Compound; Symmetry; Case; Method; Calculated direct band gap [eV]
ordered TlBr0.8I0.2 (1 1 0); I4/mmm; 10.0 Å film; HSE06 hybrid DFT; 3.036
ordered Mg0.5Cd0.5Te (1 1 0); Pmc21; 15.8 Å film; HSE06 hybrid DFT; 2.542
ZnLiNaO2 (1 0 0); C2/m; 15.8 Å film; HSE06 hybrid DFT; 3.393
PbFrSb (0 1 0); C2/m; 9.2 Å film; HSE06 hybrid DFT; 0.425
PbAl2ZrO6; P-3m1; (11-20) surface, 3.4 Å film; HISS+SOC; 4.171
Zn2Hg2MgTe5; I-4m2; -; HSE06 hybrid DFT; 1.118
GaAl3N2P2; P3m1; (11-20) surface, 8.7 Å film; HISS; 2.326
HgK2Cl4 (0 1 0); C2/m; 6.2 Å film; HSE06 hybrid DFT; 3.445